DFT results

[WC] CrCoNi2 [P4/mmm], lattice fixed to that of CrCoPt2: net magnetic moment μ = 1.3 μB per atom
[HSE06] Co2PtNi [I4/mmm], -2% biaxial strain parallel to (100): net magnetic moment μ = 1.4 μB per atom